Calculated properties

MgO (Fm-3m), N on O's site next to Ti on Mg's site, charge 0, spin 1/2, about C4v symmetry, nucleus: Ti with 1 N at 1.89 Å and 5 O at 2.13 to 2.20 Å, part of the defect and with the most spin by DD-PBE0 on HSE06 geometries (remark: transition-metal guests' couplings missed their lab check; much of the isotropic part may be the PAW potential's error; the orbital term is left out, and may be large) => isotropic HFCC of titanium-47 51.0 MHz
anatase (TiO$_{2}$), Cr substitutional on Ti, charge +2, spin 1, about Cs symmetry, nucleus: Ti with 6 O at 1.86 to 2.02 Å, 3.0 Å from the atom with the most spin, mean of 2 alike by HSE06 hybrid DFT (remark: hardly checked against measurements for such a metal; a lower, rearranged state exists; the ground state is unsure) => isotropic HFCC of titanium-47 -3.40 MHz, A$_{dip}$(⁴⁷Ti) (A∥ = A$_{iso}$ + 2A_dip) -0.34 MHz
ordered Hf$_{0.5}$Zr$_{0.5}$O$_{2}$ (Pc, No. 7), pair made of a Sr substitutional on Hf and a Ti substitutional on Hf, polar orthorhombic phase, Hf and Zr in alternate (001) planes, charge -1, spin 1/2, about C1 symmetry, nucleus: Ti with 6 O at 1.77 to 2.22 Å, part of the defect, 3.87 Å from the atom with the most spin by PBEsol on HSE06 geometries (remark: transition-metal guests' couplings missed their lab check; this charge is never the stable one) => isotropic HFCC of titanium-47 0.02 MHz, A$_{dip}$(⁴⁷Ti) (A∥ = A$_{iso}$ + 2A_dip) -0.04 MHz
GaAs, Ti substitutional on Ga, charge 0, spin 1/2, about D2d symmetry, nucleus: Ti with 4 As at 2.51 to 2.52 Å, part of the defect and with the most spin by HSE06 hybrid DFT (remark: transition-metal guests' couplings missed their lab check; much of the isotropic part may be the PAW potential's error; the orbital term is left out, and may be large) => isotropic HFCC of titanium-47 25.7 MHz
baddeleyite-type HfO$_{2}$, pair made of a Si substitutional on Hf and a Ti substitutional on Hf, charge -1, spin 1/2, about C1 symmetry, nucleus: Ti with 7 O at 2.01 to 2.33 Å and 1 Si at 2.83 Å, part of the defect and with the most spin by DD-PBE0 on HSE06 geometries (remark: transition-metal guests' couplings missed their lab check; much of the isotropic part may be the PAW potential's error; the orbital term is left out, and may be large) => isotropic HFCC of titanium-47 44.0 MHz
4H-SiC, pair made of a Be substitutional on Si and a Ti substitutional on Si, 4H polytype, charge 0, spin 1, on the hexagonal site of Si and the quasi-cubic site of Si, about Cs symmetry, nucleus: Ti with 4 C at 1.99 to 2.06 Å, part of the defect, 4.33 Å from the atom with the most spin by r2SCAN on HSE06 geometries (remark: transition-metal guests' couplings missed their lab check; much of the isotropic part may be the PAW potential's error; the orbital term is left out, and may be large; in a test radical the isotropic part was over 25% off the all-electron value) => isotropic HFCC of titanium-47 -4.73 MHz
HfSiO4 (I41/amd), Ti on Hf's site next to a vacancy of O, charge -1, spin 1/2, about Cs symmetry, nucleus: Ti with 7 O at 2.11 to 2.27 Å, part of the defect and with the most spin by PBEsol on HSE06 geometries (remark: transition-metal guests' couplings missed their lab check; much of the isotropic part may be the PAW potential's error; the orbital term is left out, and may be large) => isotropic HFCC of titanium-47 37.8 MHz
β-Ga$_{2}$O$_{3}$ (C2/m, No. 12), Ti substitutional on Ga, charge 0, spin 1/2, on the Ga site with 6 O at a mean 2.00 Å, about Cs symmetry, nucleus: Ti with 6 O at 1.96 to 2.14 Å, part of the defect and with the most spin by r2SCAN on HSE06 geometries (remark: transition-metal guests' couplings missed their lab check; much of the isotropic part may be the PAW potential's error; the orbital term is left out, and may be large; in a test radical the isotropic part was over 25% off the all-electron value) => isotropic HFCC of titanium-47 18.6 MHz
monoclinic ZrO$_{2}$, pair made of a Ti substitutional on Zr and a missing O atom, charge +1, spin 1/2, on the O site with 3 Zr at a mean 2.09 Å, about C1 symmetry, nucleus: Ti with 6 O at 1.95 to 2.33 Å, part of the defect and with the most spin by PBEsol on HSE06 geometries (remark: transition-metal guests' couplings missed their lab check; much of the isotropic part may be the PAW potential's error; the orbital term is left out, and may be large) => isotropic HFCC of titanium-47 10.0 MHz